First-principles data

| Formula | Space group | Case | Method | Remark | Result |
|---|---|---|---|---|---|
| zinc-blende GaSb | F4̄3m | Si_{Sb}, charge -1, no free-carrier scattering | HSE06 (partly with r²SCAN force constants) + T-matrix and Boltzmann transport | the same calculation in r2SCAN missed its lab check on dopants that give free carriers; the defect's scattering is probably a little low | 300 K lattice thermal conductivity at a defect density of 1E17 cm-3 40.8 W/m·K; phonon thermal conductivity at 300 K and a defect density of 1 × 10¹⁸ cm⁻³ 40.6 W/m·K; κ_ph (T = 300 K, n_def = 1 × 10¹⁹ cm⁻³) 39.1 W/m·K; κ_ph (T = 300 K, N_def = 1 × 10²⁰ cm⁻³) 29.8 W/m·K; k_L (300 K, defect conc. 1e21 cm⁻³) 12.9 W/m·K |
| reactant complex of the gas-phase oxidative addition Ru(CH3)Cp(CO) + SiH2Cl2 → RuH(SiHCl2)(CH3)Cp(CO) | - | singlet | ωB97X-D3(BJ) | - | S − ΣS(free reactants) at 298 K, 1 bar -196.6 J/(mol K); ruthenium–chlorine interatomic distance for the additional bond joining the reactants 2.39 Å; Mayer bond order of the additional Ru–Cl bond between the two reactants 0.72; C–Si bond length for the shorter additional bond between the two reactants 2.66 Å; bond order (Mayer) of the shorter extra carbon–silicon bond joining the two reactants 0.16; d(C–Si) of the longer extra bond linking the two reactants 2.90 Å |